Computed values

gas-phase oxidative addition of CH3OH to PtCl2(CO)2 to form PtH(CH3O)Cl2(CO)2; ωB97X-D3(BJ); separation in the product of the oxygen and hydrogen atoms whose bond was cleaved 2.54 Å; MBO of the broken O–H bond in the product 0.00; r_Pt–O (new bond, product geometry) 1.96 Å; Mayer's bond order for the new platinum-oxygen bond in the reaction product 0.75; r_Pt–H (new bond, product geometry) 1.53 Å; Mayer's bond order for the new platinum-hydrogen bond in the reaction product 0.86
the gas-phase reaction Si(CH3)3(N(CH3)2) + Si(O)(OSiH3)3 → Si(CH2)(CH3)2(N(CH3)2) + Si(OH)(OSiH3)3, second reactant: a molecular model of a non-bridging oxygen, which is an Si-O radical; surface modeled: silica; ωB97X-D3(BJ); length of the newly formed O–H bond in the second product 0.96 Å; Mayer bond index for the O-H bond formed in the second product 0.93; Hirshfeld charge of the reaction-site O atom in the second product -0.31 e
transition state for gas-phase oxidative addition of CH3OH to Ni(CO)3 to give NiH(CH3O)(CO)3, S = 0 pathway; ωB97X-D3(BJ); length of the breaking O–H bond 1.81 Å; Mayer bond order of the breaking O–H bond 0.16; forming Ni–O bond length 1.92 Å; forming-bond Ni-O Mayer BO 0.64; forming Ni–H bond length 1.42 Å; forming-bond Ni-H Mayer BO 0.69
gas-phase oxidative addition of H2O to Ir(CH2CHCH2)(CO)3 to form IrH(CH2CHCH2)(OH)(CO)3; ωB97X-D3(BJ); separation in the product of the oxygen and hydrogen atoms whose bond was cleaved 2.61 Å; MBO of the broken O–H bond in the product 0.00; r_Ir–O (new bond, product geometry) 2.04 Å; Mayer's bond order for the new iridium-oxygen bond in the reaction product 0.74; r_Ir–H (new bond, product geometry) 1.65 Å; Mayer's bond order for the new iridium-hydrogen bond in the reaction product 0.73
transition state of the gas-phase oxidative addition MoCp2 + H2O → MoHCp2(OH), triplet channel; ωB97X-D3(BJ); length of the breaking O–H bond 1.62 Å; Mayer bond order of the breaking O–H bond 0.20; forming Mo–O bond length 2.48 Å; forming-bond Mo-O Mayer BO 0.46; forming Mo–H bond length 1.69 Å; forming-bond Mo-H Mayer BO 0.68
pre-reactive complex for the oxidative addition reaction RhCl(CO) + CH3OH → RhH(CH3O)Cl(CO) in the gas phase, total spin 1; ωB97X-D3(BJ); length of the O–H bond that is cleaved in the reaction 0.97 Å; Mayer bond order of the O–H bond broken in the reaction 0.93; Rh–O separation for the bond created by the reaction 2.41 Å; bond order (Mayer) of the Rh–O bond formed on going from reactants to products 0.22; Rh–H separation for the bond created by the reaction 2.58 Å; bond order (Mayer) of the Rh–H bond formed on going from reactants to products 0.00
reactant complex of the gas-phase oxidative addition Rh(acac)(CO) + CH3OH → RhH(CH3O)(acac)(CO), singlet; acac: acetylacetonate; ωB97X-D3(BJ); length of the O–H bond that is cleaved in the reaction 0.97 Å; Mayer bond order of the O–H bond broken in the reaction 0.93; Rh–O separation for the bond created by the reaction 2.12 Å; bond order (Mayer) of the Rh–O bond formed on going from reactants to products 0.37; Rh–H separation for the bond created by the reaction 2.45 Å; bond order (Mayer) of the Rh–H bond formed on going from reactants to products 0.00
transition state for gas-phase oxidative addition of H2O to PtCl2(CO) to give PtH(OH)Cl2(CO), S = 0 pathway; ωB97X-D3(BJ); length of the breaking O–H bond 1.69 Å; Mayer bond order of the breaking O–H bond 0.23; forming Pt–O bond length 1.96 Å; forming-bond Pt-O Mayer BO 0.76; forming Pt–H bond length 1.55 Å; forming-bond Pt-H Mayer BO 0.75
transition state of the gas-phase oxidative addition RhCp + CH3OH → RhH(CH3O)Cp, S = 0 pathway; ωB97X-D3(BJ); length of the breaking O–H bond 1.30 Å; Mayer bond order of the breaking O–H bond 0.41; forming Rh–O bond length 2.09 Å; forming-bond Rh-O Mayer BO 0.39; forming Rh–H bond length 1.63 Å; forming-bond Rh-H Mayer BO 0.56
transition state of the gas-phase oxidative addition RhCp(CO) + H2O → RhHCp(OH)(CO), S = 0 pathway; ωB97X-D3(BJ); length of the breaking O–H bond 1.47 Å; Mayer bond order of the breaking O–H bond 0.29; forming Rh–O bond length 2.08 Å; forming-bond Rh-O Mayer BO 0.57; forming Rh–H bond length 1.57 Å; forming-bond Rh-H Mayer BO 0.64
gas-phase abstraction SiH(N(CH3)2)3 + OH → Si(N(CH3)2)3 + H2O; ωB97X-D3(BJ); length of the newly formed O–H bond in the second product 0.96 Å; Mayer bond index for the O-H bond formed in the second product 1.00; q(O) (Hirshfeld, second product) -0.33 e
pre-reactive complex for the oxidative addition reaction Ru(C6H6) + CH3OH → RuH(C6H6)(CH3O) in the gas phase, total spin 1; ωB97X-D3(BJ); length of the O–H bond that is cleaved in the reaction 0.96 Å; Mayer bond order of the O–H bond broken in the reaction 0.96; Ru–O separation for the bond created by the reaction 2.27 Å; bond order (Mayer) of the Ru–O bond formed on going from reactants to products 0.18; Ru–H separation for the bond created by the reaction 2.77 Å; bond order (Mayer) of the Ru–H bond formed on going from reactants to products 0.00